a-In–Ga–Zn–O with cation ratio In:Ga:Zn = 2:1:2, Zn atom (bonded to 5 O; 3.09 Å from the defect) at an O vacancy with one H 2.1 Å away (charge -1; as H on metal; the missing O was bonded to 3 In and 1 Zn; the metals nearest to the vacant site are Zn at 1.7 Å, In at 1.7 Å, In at 2.1 Å, In at 2.6 Å and Zn at 3.6 Å) by r2SCAN (remark: not checked against measurements; a learned potential made the glass; it may ionize in a larger cell; metals trap two of the electrons, and in HSE06 such forms are almost never as stable as charge +1; without the cell's charged background, about 0.2 eV higher per unit of positive charge; with the core hole its sign may differ) → initial-state Zn 1s binding-energy shift (relative to its element's mean in the defect-free film) -0.25 eV, initial-state Zn 1s binding-energy shift (relative to the same atom without the defect) -0.14 eV
a-SiO2/a-InGaZnO4 stack (model 2), Zn atom (bonded to 4 O at 1.86 to 2.21 Å; 2.7 Å from the defect's centre; 1.2 Å into the amorphous InGaZnO4 from the interface) at an O vacancy with added N (charge +5; 2.8 Å into the amorphous InGaZnO4 from the interface) in a stack by HSE06 ΔSCF (remark: atoms' shifts narrowly missed their lab check; one small model of the interface; includes a wider rearrangement of the stack; an unsure alignment; atoms move off their sites; the defect has rebonded away from its first site) → core-level Zn 2p binding-energy shift (relative to the mean line inside the amorphous InGaZnO4 without the defect) 1.87 eV
AlN in the wurtzite structure with 25% Mg and 25% Zr cation substitution and with doped and dopant-free cation planes alternating along c, no external stress, supercell composition Al24Mg12Zr12N48, one polar domain by HSE06 (remark: not checked against measurements) → piezoelectric constant e33 2.14 C/m², piezoelectric constant e31 -0.54 C/m², piezoelectric constant e15 -0.38 C/m², piezoelectric constant e31,f of a clamped film -1.85 C/m²
monolayer ZrSe2 on a polar monolayer of CuBiP2Se6, √3×√3 on 1×1 cells, rotated by 30°, the polar layer strained to fit, the polar layer's dipole towards ZrSe2, which lies on its side with the Cu by optB86b-vdW (remark: not checked against measurements) → electrostatic potential step (vacuum above minus below) 0.156 V
bare Ru(0001), band of the antisymmetric stretch of H bonded to Ru and Si (mixed with the symmetric stretch of H bonded to Ru and Si; 2 modes per cell) at the reacting site after the step SiH3(NiPr2) → SiH3* + NiPr2*, 1.0 nm² cell by rev-vdW-DF2 (remark: such values missed their lab check in r2SCAN+rVV10; the product may have lower forms) → harmonic wavenumber (intensity-weighted mean) 879 cm-1
a shorted capacitor of polar (Pca21) Hf0.5Zr0.5O2 (111) between Ru(0001) electrodes, 6 cation planes thick, ordered alloy, hcp Ru strained to fit the film, abrupt single-domain model, polarization counted from cubic fluorite, with Mo in place of all the outermost cations and 1 O added for each outermost cation at its top interface, polarized toward the top interface by r²SCAN+rVV10 (remark: the same calculation in HSE06 missed its lab check; rough, as the potential in the film isn't linear; the film became distorted at an interface) → electron barrier (interface that the polarization points away from) 2.00 eV, electron barrier (interface that the polarization points toward) 2.34 eV, hole barrier (interface that the polarization points away from) 2.67 eV, hole barrier (interface that the polarization points toward) 2.34 eV
gas-phase ligand exchange Ir(Me-amd)(CO)2 + Al(CH3)3 → Ir(CH3)(CO)2 + Al(Me-amd)(CH3)2, Me-amd: N,N'-dimethylacetamidinate by PW6B95-D3(BJ) on a saddle from the learned potential OrbMol-v2 (remark: not checked against measurements; DFT didn't confirm this saddle) → transition-state electronic energy relative to the separated reactants (singlet path, step 2 of 2) -142.8 kJ/mol
[Zn(C2H4NO2)3]− in water, distorted octahedral, singlet, ligand bound by 3 amine N and 3 carboxyl O; ligand, in any protonation state: glycinate by B3LYP-D4/C-PCM with no outer waters → N-H bond length of the most positive H 1.021 Å, zero-point energy 549.1 kJ/mol, coordination number of Zn 6
SiO2(101) (α-cristobalite, 4.9 single silanols/nm²), band of the Si-O stretch of OH bonded to Hf and Si (mixed with the torsion of OH bonded to Si; 2 modes per cell) at the reacting site before the step Hf-O-H* + HfCl4 → Hf-O-HfCl3* + HCl (earlier: HfCl4 binds at O-H and loses Cl as HCl, then H2O replaces the grafted group's Cl with OH, releasing HCl (three times)), cell covering 1.6 square nanometres by r²SCAN+rVV10 (remark: not checked against measurements) → infrared intensity (per cell, field normal to the surface) 20 km/mol
NH2/NH-terminated β-Si3N4(0001) (6.0 NH2 nm⁻², 6.0 NH nm⁻²), band of the Si-N stretch of NH2 bonded to Si (2 modes per cell) at the reacting site before the step N-H* + SiMe2(NMe2)2 → N-SiMe2(NMe2)* + HNMe2, cell covering 1.5 square nanometres by PBEsol (remark: not checked against measurements; rough, from few k-points) → infrared intensity (per cell, summed over both in-plane directions) 200 km/mol
a-In–Ga–Zn–O with cation ratio In:Ga:Zn = 3:1:2, Zn atom (bonded to 3 O and 1 H; to 4 O without the defect; 1.88 Å from the defect) at an O vacancy holding one H (charge +1; as H on metal; the missing O was bonded to 1 In and 2 Zn; nearest metals Zn at 1.9 Å, Zn at 2.0 Å, In at 2.1 Å, In at 3.3 Å and Ga at 3.4 Å) by LAK on r²SCAN geometries (remark: such values missed their lab check; a learned potential made the glass; the sign means little, as η is near 1) → quadrupole coupling C_Q of ⁶⁷Zn 21.0 MHz
α-Al2O3, Ir_{Al}, charge -1, spin 1/2, about C1 symmetry, nucleus: Al with 6 O at 1.82 to 2.03 Å, 2.75 Å from the atom with the most spin by r²SCAN on HSE06 geometries (remark: the isotropic part lacks core polarization) → isotropic ²⁷Al hyperfine coupling a -5.57 MHz, axial ²⁷Al hyperfine coupling b (A∥ = a + 2b) 0.77 MHz
baddeleyite-type HfO2, Y_{Hf}-Zr_{Hf}, charge +1, spin 1, about C1 symmetry, nucleus: Hf with 7 O at 2.08 to 2.15 Å, 2.15 Å from the atom with the most spin by r²SCAN on HSE06 geometries → net spin on the atom (in its Voronoi cell) -0.028 electrons
vacancy-compensated Ho-doped Pca2₁ ZrO2, Ho on 6.25% of cation sites and vacancies on 1.56% of O sites, σ = 0, one Zr30Ho2O63 SQS supercell, coherent polarization reversal with polar/spacer layer exchange by LDA (remark: not checked against measurements) → switching barrier 29.3 meV per formula unit, energy of the reversed state relative to the start, with the dopants left in place 17.0 meV per formula unit, spontaneous polarization (half the charge switched along c) 50.0 μC/cm²
single Pb atom on freestanding 1T-HfS2 monolayer with one S vacancy in the top S layer by rev-vdW-DF2 on r²SCAN+rVV10 geometries (remark: the same calculation in r2SCAN+rVV10 missed its lab check) → binding energy (at its deepest site, against the free atom, positive if bound) 2.99 eV, energy relative to the free atom (at the transition state for passing through) 1.44 eV, energy relative to an adatom on the pristine sheet (at its deepest site) -0.82 eV, energy relative to an adatom on the pristine sheet (at the transition state for passing through) 3.62 eV
pristine TiN(100), surface Ti atom (bonded to 5 N, and to O of the adsorbate; level with the adsorbate-free surface's top heavy atom) beside the adsorbed product of the step CoCp(CO)2 → Co(C5H5)(CO)* + CO*, coverage 0.86 × 10¹⁴ cm⁻² by RPBE ΔSCF on r²SCAN+rVV10 geometries (remark: its lab check passed, but had no case like this; its calibration, in a metal, may not carry over; the product may have lower forms) → core-level Ti 2p3/2 binding energy (from the Fermi level, calibrated to one measured line) 455.02 eV
hexagonal GaN (P63mc, No. 186), interstitial Be at the threading screw (c-type) dislocation, b = [0001], u = [0001], lowest-energy core of those found, linear defect density 1/(10.4 Å) by HSE06 on r²SCAN geometries (remark: the same calculation in r2SCAN missed its lab check in Si) → binding energy to the dislocation (positive if they attract, Fermi level at mid-gap, charge 0 at the core and +2 in the bulk) 2.67 eV, binding energy to the dislocation (positive if they attract, charge +2) 2.44 eV
rutile MgF2, Ag_{i} by r²SCAN with HSE06 band edges (remark: a lower state may be missing; less sure for a partly filled d or f shell; the host's gap may be too narrow; the guest may have taken a host atom's site) → transition level above valence band (+1/-1) 7.26 eV, transition level below conduction band (+1/-1) 2.21 eV
reaction RhCl3* → RhCl2* + Cl* on Si-terminated MnP-type RhSi(011) (axes b < a < c) precovered with 7.6 Cl per nm², 1.58 nm² of surface per periodic cell by r²SCAN+rVV10//rev-vdW-DF2 (remark: the same calculation in rev-vdW-DF2 missed its lab check on clean surfaces' barriers; the layer rearranges into a higher form than its reference, and a lower one may exist; an adsorbed state may be short-lived) → activation barrier from the adsorbed reactant 0.19 eV
rutile GeO2 (P42/mnm), Si on Ge's site next to a vacancy of O, in its lowest form at each charge by HSE06 (remark: not checked against measurements) → lowest principal value of the elastic dipole (positive if it expands the crystal) (charge 0) -16.6 eV, middle principal value of the elastic dipole (positive if it expands the crystal) (charge 0) -1.4 eV, highest principal value of the elastic dipole (positive if it expands the crystal) (charge 0) 4.4 eV
Al diffusion along the coincidence interface of Cu(111) with Ti(0001), surface cell ratio 4:3, misorientation 30°, Ti strain ε1 = -0.6%, ε2 = -0.6% by r2SCAN (remark: this method missed its lab check; an idealized interface; may depend on the cell's width) → migration barrier of the Al interstitial or interstitialcy (along [-101]) 1.07 eV, migration barrier of the Al interstitial or interstitialcy (along [1-21]) 1.07 eV
adsorbate-free Si(001)-(2x1), band of the Si-C stretch of CH3 bonded to Si (one mode per cell) at the reacting site after the step SiH3CH3(g) → SiH2CH3* + H* (at the two atoms of one dimer (bare Si and bare Ge)), cell covering 2.4 square nanometres by PBEsol (remark: not checked against measurements; the product may have lower forms; rough, from few k-points) → infrared intensity (per cell, summed over both in-plane directions) 18 km/mol
wurtzite Al0.67Sc0.33N alloyed with Y at 16.7% of the cation sites, (0001) film, -1% biaxial strain, one Al24Sc16Y8N48 SQS, lowest-barrier unconstrained switching path found, 48 f.u. by LDA (remark: not checked against measurements) → switching barrier 48.2 meV per formula unit
wurtzite AlN with Ga on 16.7% of the cation sites and Gd on 16.7% of the cation sites, stress-free, one quasi-random Al32Ga8Gd8N48 cell, uniform polarization reversal through the layered hexagonal structure by LDA (remark: not checked against measurements) → switching barrier 249.8 meV per formula unit, energy of the reversed state relative to the start, with the dopants left in place 1.9 meV per formula unit
gaseous HfH2Cl, name: chlorodihydridohafnium by ωB97M-V//ωB97X-D3(BJ) (remark: spin-contaminated) → H 1s share of the extra electron's orbital in the relaxed anion 5 %
gaseous GeH2(py), name: dihydrido(pyridine)germanium by binary-encounter-Bethe (BEB) theory on G0W0 levels//ωB97X-D3(BJ) (remark: not checked against measurements) → total electron-impact ionization cross section at 8 eV 0.178 Å², total electron-impact ionization cross section at 10 eV 1.05 Å², total electron-impact ionization cross section at 12 eV 2.40 Å², total electron-impact ionization cross section at 15 eV 4.68 Å², total electron-impact ionization cross section at 20 eV 8.56 Å², total electron-impact ionization cross section at 30 eV 13.9 Å²
amorphous InGaZnO4 with 6.9 OH/nm², band of the Ga-O stretch of OH bonded to Ga (the higher in wavenumber of 2 such; one mode per cell) at the reacting site before the step O-H* + O-ZnEt* → (O)2Zn* + C2H6 (earlier: ZnEt2 binds at O-H and loses Et as C2H6), cell covering 1.2 square nanometres by rev-vdW-DF2 (remark: such values missed their lab check in r2SCAN+rVV10; one small patch, and a learned potential made the glass) → harmonic wavenumber 644 cm-1
cubic MgO (Fm-3m, No. 225), B_{Mg}-Ti_{Mg}, minimum-energy configuration at every charge state by HSE06 (remark: the supercell may bias an open shell's anisotropy; not checked against measurements) → transition level above the valence band top at a hydrostatic volume change of -1.5% (+3/+2) 3.017 eV, transition level above the valence band top at a hydrostatic volume change of +1.5% (+3/+2) 3.045 eV, transition level above the valence band top at -2% biaxial strain in the (001) plane in the most favourable orientation (+3/+2) 2.976 eV, transition level above the valence band top at +2% biaxial strain in the (001) plane in the most favourable orientation (+3/+2) 3.013 eV, transition level above the valence band top at -1% strain under uniaxial stress along [110] in the most favourable orientation (+3/+2) 3.003 eV, transition level above the valence band top at +1% strain under uniaxial stress along [110] in the most favourable orientation (+3/+2) 2.981 eV
TaAl3 (I4/mmm), D022 structure, in shear on (110) along [1-10], other stresses relaxed by PBEsol → true shear stress (at 1.4% shear strain) 1.10 GPa, true shear stress (at 3.5% shear strain) 2.76 GPa, true shear stress (at 7% shear strain) 5.42 GPa, true shear stress (at 10.5% shear strain) 7.75 GPa, true shear stress (at 14% shear strain) 9.45 GPa
the reaction AlH(CH3)Cl* → Al(CH3)Cl* + H* on Al-terminated NiAl(100) by RPBE//rev-vdW-DF2 (remark: this method puts whole depositions too far uphill) → reaction energy (each species adsorbed separately) -0.05 eV
added carbon atom in amorphous Ta4N, in one cell, at the highest saddle of the easiest endless path, with nearby atoms Ta 2.00, Ta 2.04, Ta 2.08, Ta 2.11 Å away by r2SCAN (remark: a learned potential made the glass) → Bader charge of C -1.64 e, rough partial volume of C 8.3 Å³, largest displacement of a host atom (one of Ta) 0.34 Å
amorphous In-Ga-Zn oxide (In:Ga:Zn = 2:3:1), O atom (neighbours Ga at 1.82 Å (which has 4 O), Ga at 1.84 Å (4 O), In at 2.25 Å (6 O)), defect-free, quenched sample 3, 1 eV broadening, energy scale calibrated to ZnO's measured peak by LAK with a full core hole on r²SCAN geometries (remark: such values missed their lab check; a learned potential made the glass) → onset of the O K-edge absorption (where the cross-section reaches 0.25 Mb) 532.44 eV, centroid of the O K-edge absorption (over 528 to 548 eV) 538.57 eV, peak energy of the O K-edge absorption (1st of 2 peaks) 535.1 eV, peak energy of the O K-edge absorption (2nd of 2 peaks) 537.9 eV